Q: What does r2SCAN on HSE06 geometries give for Ga on Al's site next to interstitial H in wurtzite AlN (P63mc) (charge 0, spin 1/2, about Cs symmetry, nucleus: N with 4 Al at 1.88 to 1.93 Å and 1 H at 2.11 Å, 2.11 Å from the atom with the most spin) (remark: this charge is never the stable one)?
A: The quadrupolar coupling constant C_Q for nitrogen-14 is 0.18 MHz and the N↑ − N↓ in the atom's Voronoi cell is 0.066 electrons.

Q: What does r2SCAN on HSE06 geometries give for a nearest-neighbor V_B–N_B pair in hexagonal boron nitride (at the measured lattice, charge +1, spin 1, about C2v symmetry, nucleus: N with 2 N at 1.36 to 1.39 Å, part of the defect and with the most spin, mean of 2 alike)?
A: The quadrupolar coupling constant C_Q for nitrogen-14 is 4.45 MHz and the N↑ − N↓ in the atom's Voronoi cell is 0.602 electrons.

Q: What does r2SCAN on HSE06 geometries give for a nearest-neighbor N_O–Al_In pair in bixbyite diindium trioxide (charge +2, spin 1/2, on the In site with 6 O at a mean 2.19 Å, about C1 symmetry, nucleus: N with 1 O at 1.37 Å, 1 Al at 1.91 Å and 1 In at 2.53 Å, part of the defect and with the most spin)?
A: The quadrupolar coupling constant C_Q for nitrogen-14 is -6.02 MHz and the N↑ − N↓ in the atom's Voronoi cell is 0.703 electrons.

Task: estimate the PBEsol on HSE06 geometries result for Ge on Y's site next to N on O's site in cubic Y2O3 (Ia-3) (charge +1, spin 1/2, on the Y site with 6 O at a mean 2.28 Å, about C1 symmetry, nucleus: N with 1 Ge at 1.86 Å and 3 Y at 2.54 to 2.64 Å, part of the defect and with the most spin) (remark: the sign means little, as η is near 1).
Answer: quadrupolar coupling constant C_Q for nitrogen-14 -4.42 MHz

Q: What does r2SCAN on HSE06 geometries give for a nearest-neighbor Mg_Si–Al_Si pair in beta-trisilicon tetranitride (P63/m) (charge 0, spin 1/2, about C1 symmetry, nucleus: N with 2 Si at 1.65 to 1.66 Å and 1 Mg at 1.91 Å, 3.11 Å from the atom with the most spin)?
A: The quadrupolar coupling constant C_Q for nitrogen-14 is 1.17 MHz and the N↑ − N↓ in the atom's Voronoi cell is 0.067 electrons.

Task: estimate the r2SCAN on HSE06 geometries result for a nearest-neighbor H_i–Mn_Ga pair in wurtzite gallium mononitride (P63mc) (charge 0, spin 5/2, about C3v symmetry, nucleus: N with 1 H at 1.01 Å and 3 Ga at 1.95 Å, 2.92 Å from the atom with the most spin).
Answer: quadrupolar coupling constant C_Q for nitrogen-14 1.74 MHz and N↑ − N↓ in the atom's Voronoi cell 0.052 electrons

Task: estimate the r2SCAN on HSE06 geometries result for a nearest-neighbor H_i–N_O pair in hexagonal lanthanum sesquioxide (charge +1, spin 1/2, on the O site with 6 La at a mean 2.73 Å, about C1 symmetry, nucleus: N with 1 H at 1.03 Å and 6 La at 2.78 to 2.92 Å, part of the defect and with the most spin) (remark: this charge is never the stable one).
Answer: quadrupolar coupling constant C_Q for nitrogen-14 -5.32 MHz and N↑ − N↓ in the atom's Voronoi cell 0.752 electrons

Task: estimate the HSE result for a nearest-neighbor N_O–N_O pair in rutile tin(IV) oxide (P42/mnm) (charge +2, spin 1, about C1 symmetry, nucleus: N with 1 N at 1.28 Å and 2 Sn at 2.12 to 2.34 Å, part of the defect and with the most spin) (remark: the sign means little, as η is near 1).
Answer: quadrupolar coupling constant C_Q for nitrogen-14 0.70 MHz and η_Q 0.92

Q: What does r2SCAN on HSE06 geometries give for a nearest-neighbor N_O–Mg_Hf pair in ordered Hf0.5Zr0.5O2 (Pc) (polar orthorhombic phase, Hf and Zr in alternate (001) planes, charge +2, spin 1/2, on the O site with 2 Hf and 1 Zr at a mean 2.11 Å, about C1 symmetry, nucleus: N with 2 O at 1.34 to 1.36 Å, 1 Mg at 2.30 Å and 1 Hf at 2.31 Å, part of the defect and with the most spin)?
A: The quadrupolar coupling constant C_Q for nitrogen-14 is 4.71 MHz and the N↑ − N↓ in the atom's Voronoi cell is 0.580 electrons.

Q: What does r2SCAN on HSE06 geometries give for a nearest-neighbor N_C–C_Si pair in 4H-carborundum (P63mc) (4H polytype, charge 0, spin 1/2, on the hexagonal site of C and the quasi-cubic site of Si, about Cs symmetry, nucleus: N with 3 Si at 1.77 Å, part of the defect, 2.76 Å from the atom with the most spin)?
A: The quadrupolar coupling constant C_Q for nitrogen-14 is -2.42 MHz and the N↑ − N↓ in the atom's Voronoi cell is 0.022 electrons.

Q: What does r2SCAN on HSE06 geometries give for a nearest-neighbor Si_Zr–N_O pair in monoclinic zirconium(IV) oxide (charge +2, spin 1/2, on the O site with 3 Zr at a mean 2.09 Å, about C1 symmetry, nucleus: N with 1 O at 1.36 Å, 1 Si at 1.84 Å and 1 Zr at 2.24 Å, part of the defect and with the most spin) (remark: the sign means little, as η is near 1)?
A: The quadrupolar coupling constant C_Q for nitrogen-14 is -5.11 MHz.

Task: estimate the r2SCAN on HSE06 geometries result for a nearest-neighbor V_Al–N_O pair in theta-aluminum(III) oxide (charge -3, spin 1/2, on the Al site with 4 O at a mean 1.77 Å and the O site with 3 Al at a mean 1.83 Å, about Cs symmetry, nucleus: N with 2 Al at 1.92 Å, part of the defect and with the most spin).
Answer: quadrupolar coupling constant C_Q for nitrogen-14 5.16 MHz and N↑ − N↓ in the atom's Voronoi cell 0.896 electrons

Q: What does r2SCAN on HSE06 geometries give for a nearest-neighbor P_Si–F_O pair in orthorhombic disilicon dinitride oxide (Cmc21) (charge -1, spin 1/2, about C1 symmetry, nucleus: N with 2 Si at 1.66 to 1.67 Å and 1 P at 2.13 Å, 2.13 Å from the atom with the most spin) (remark: this charge is never the stable one)?
A: The quadrupolar coupling constant C_Q for nitrogen-14 is -1.83 MHz and the N↑ − N↓ in the atom's Voronoi cell is 0.125 electrons.